First-principles data

With RPBE//r2SCAN+rVV10, we obtain for the etch step (*NH)SiF3 + HCl(g) → *NH2 + SiClF3(g) (HCl breaking the last Si-N back bond) on α-cristobalite SiO2(101) surface with 4.9 single silanols/nm² (1.63 nm² supercell) (remark: r2SCAN+rVV10 missed its lab check on barriers; a higher saddle may lie on the way; the reference surface relaxed to a lower form; the saddle covers only a later part of the step) an activation barrier (from the adsorbed state) of -0.06 eV, a transition-state energy (relative to the separated reactants) of -0.07 eV and an overall barrier (largest rise from any state to a later one, desorption included) of 0.00 eV.